DFT results

| Compound | Symmetry | Method | Formation enthalpy [eV per atom] |
|---|---|---|---|
| Cd<sub>6</sub>HfO<sub>8</sub> | Fm-3m | HSE06 | -1.51 |